Calculated properties

| compound | space group | system | theory | remark | result |
|---|---|---|---|---|---|
| monoclinic zirconia | - | F-F pair (F_O–F_O), charge +1, spin 1/2, on the O site with 3 Zr at a mean 2.09 Å and the O site with 3 Zr at a mean 2.09 Å, about C1 symmetry, nucleus: F with 3 Zr at 2.20 to 2.29 Å and 1 O at 2.49 Å, part of the defect, 2.21 Å from the atom with the most spin | hybrid DFT (HSE06) | - | atomic spin population (Voronoi partitioning) 0.014 electrons; PAW-sphere p spin population of the atom 0.002 electrons |
| Cu (copper) | Fm-3m | ordered Cd-for-Cu substitution (1 per 16 Cu sites), neutral Cu15Cd cell with Im-3m symmetry, [110] tension, lateral contraction and shears free to relax | RPBE | - | tensile stress (true) at 7.5% extension 3.63 GPa; tensile stress (true) at 8.1% extension 3.52 GPa; tensile stress (true) at 8.8% extension 3.47 GPa; tensile stress (true) at 10% extension 3.11 GPa |
| alpha-Al2O3 | R-3c | C on Al's site next to Cl on O's site, charge +1, spin 1/2, about C1 symmetry, nucleus: Al with 6 O at 1.83 to 1.97 Å, 2.71 Å from the atom with the most spin | DD-PBE0 on HSE06 geometries | the isotropic part lacks core polarization | ²⁷Al isotropic hyperfine coupling constant 36.6 MHz; axial part b of the aluminum-27 hyperfine interaction (A∥ = A_iso + 2b) 2.44 MHz |
| In2O3 in the amorphous state | - | O atom (bonded to 3 In at 2.03 to 2.12 Å), quenched sample no. 6, free of defects | DFT (r2SCAN) | such values missed their lab check; a learned potential made the glass | ¹⁷O quadrupole coupling C_Q (eQV_zz/h) 5.60 MHz; asymmetry parameter η of the electric field gradient tensor 0.18 |
| amorphous InGaZnO_x (In/Ga/Zn molar ratio 2/3/1) | - | O atom (bonded to 1 In, 1 Ga and 1 Zn; 3.64 Å from the defect) at an O vacancy (charge 0; the missing O was bonded to 2 In, 1 Ga and 1 Zn; nearest metals In at 1.9 Å, Ga at 2.2 Å, Zn at 2.4 Å, In at 2.8 Å and Ga at 3.5 Å) | DFT (r2SCAN) | not checked against measurements; a learned potential made the glass; with the core hole its sign may differ | initial-state O 1s binding energy relative to the average for oxygen in the defect-free film -0.40 eV; O 1s BE shift (initial state only, same atom, defective minus pristine) 0.02 eV |
| cleavage of adsorbed CH3NH into adsorbed CH2NH and H on NiSi(010) | - | - | non-spin-polarized r2SCAN+rVV10//rev-vdW-DF2 | the same calculation in rev-vdW-DF2 missed its lab check; these minima needn't be the lowest | forward barrier height from the neighbouring reactant-side minimum to the transition state 0.526 eV; E_a,rev from the local minimum directly following the TS 0.017 eV |
| gas-phase dissociative ionization e⁻ + Cu(nacnac)(PF3) → Cu(nacnac)⁺ + PF3 + 2 e⁻ | - | nacnac: N,N'-dimethyl-2,4-pentanediiminato | PBE0-D3(BJ)//ωB97X-D3(BJ) | not checked against measurements | reaction threshold energy from thermochemistry at 0 K 7.94 eV |
| Si0.75Ge0.25(110)/SiO2 heterostructure with the Si0.75Ge0.25 epitaxially strained to Si | - | Si dangling bond (backed by two Si and one Ge) with added F (charge 0; 0.3 Å into the Si0.75Ge0.25 from the interface; nearest its centre are F at 0.8 Å, Si at 0.8 Å and Si at 2.6 Å) in a stack | PBEsol on HSE06 geometries | atoms' shifts narrowly missed their lab check; one small model of the interface | initial-state Si 2p BE with the defect minus that without it, for one atom 0.8 Å from the defect center 0.83 eV; initial-state Si 2p BE with the defect minus that without it, for one atom 2.6 Å from the defect center -0.01 eV; initial-state Ge 2p BE with the defect minus that without it, for one atom 2.7 Å from the defect center 0.00 eV; initial-state Si 2p BE with the defect minus that without it, for one atom 2.7 Å from the defect center -0.01 eV; defect-induced O 1s XPS binding energy shift in the initial-state approximation, averaged over 2 atoms located 3.0 Å from the center of the defect -0.08 eV; initial-state O 1s BE with the defect minus that without it, for one atom 3.2 Å from the defect center 0.02 eV |